We ran HSE06 on r²SCAN geometries on a Zn atom (bonded to 4 O; 3.64 Å from the defect) at an O vacancy holding one H (charge -1; as H on metal; the missing O was bonded to 1 In, 1 Ga and 1 Zn; nearest metals Zn at 1.5 Å, Ga at 1.8 Å, In at 2.0 Å, Ga at 2.7 Å and Zn at 3.5 Å) in amorphous oxide with a metal composition of In:Ga:Zn = 2:1:1 (remark: such values missed their lab check; a learned potential made the glass; the structure isn't a minimum in HSE06; it may ionize in a larger cell; metals trap two of the electrons, and in HSE06 such forms are almost never as stable as charge +1) and found that its quadrupole coupling C_Q of ⁶⁷Zn is 24.1 MHz.

We ran DFT (PBEsol) on the band of the bend of NH bonded to two Si (the higher in wavenumber of 2 such; 2 modes per cell) at the reacting site after the step N-H* + N-Hf(NH2)3* → (N)2Hf(NH2)2* + NH3 (earlier: HfCl4 binds at N-H and loses Cl as HCl, then NH3 replaces the grafted group's Cl with NH2, releasing HCl (three times)) on (0001) surface of β-Si3N4 bearing 6.0 NH2 and 6.0 NH per square nanometer (1.5 nm² cell) (remark: not checked against measurements; the product may have lower forms) and found that its infrared intensity (per cell, field normal to the surface) is 14 km/mol.